DFT results

At the r2SCAN+rVV10 level, the etch step (*O)2SiF(OH) + HF(g) + HF(g) → (*O)2SiF2 + HF(g) + H2O(g) (HF replacing OH, with a second HF as the proton's relay) on a-SiO2, surface OH number density = 4.1 per nm² (starting geometry around one Si atom: Si-F bond of 1.59 Å, Si-O bonds of 1.59, 1.61 and 1.63 Å, in a cell of 1.45 nm²) (remark: not checked against measurements; one patch of a glass that a learned potential made; one site of one small amorphous model; the reference surface relaxed to a lower form; the surface is metastable, as it has a lower form) shows a co-adsorption energy of both molecules before reaction (negative if bound) of -1.19 eV, a reaction energy (from the separated reactants to the separated products) of -0.26 eV, a reaction energy (from the separated reactants to the adsorbed products, before desorption) of -1.33 eV and a desorption energy of both gaseous products of 1.06 eV. According to ωB97M-V//r2SCAN+rVV10 with a CCSD(T) cluster correction, the etch step (*Si)Ge(OH)3 + HF(g) + H2O(g) → *SiH + GeF(OH)3(g) + H2O(g) (HF breaking the last Ge-Si back bond, with H2O as the proton's relay) on Si(111), with one H on each top Si atom (1.15 nm² cell) (remark: not checked against measurements) has a co-adsorption energy of both molecules before reaction (negative if bound) of -1.02 eV, a reaction energy (from the separated reactants to the separated products) of -0.03 eV, a reaction energy (from the separated reactants to the adsorbed products, before desorption) of -0.74 eV and a desorption energy of both gaseous products of 0.72 eV. At the r2SCAN+rVV10 level, the etch step (*N)2(*NH)Si(OCH3) + HF(g) + H2O(g) → (*N)2(*NH)SiF + CH3OH(g) + H2O(g) (HF replacing OCH3, with H2O as the proton's relay) on β-Si3N4(0001) with 6.0 NH2 and 6.0 NH per nm² (1.50 nm² cell) (remark: not checked against measurements) shows a co-adsorption energy of both molecules before reaction (negative if bound) of -1.35 eV, a reaction energy (from the separated reactants to the separated products) of -0.49 eV, a reaction energy (from the separated reactants to the adsorbed products, before desorption) of -1.48 eV and a desorption energy of both gaseous products of 0.99 eV.